When Sc on the Y site (Sc_Y) in LaY2Ni4Zn2 (C2/m, #12) (1-in-8 replacement) is calculated with r²SCAN+SOC, the electronic density of states near the Fermi level (within about 0.4 eV) is 0.658 states/eV per atom.
When the neutral He interstitial (He_i) in Ca5Ga2Al (Fmmm, #69) (32-atom host supercell) is calculated with r2SCAN, the electronic density of states near the Fermi level (within about 0.4 eV) is 0.697 states/eV per atom.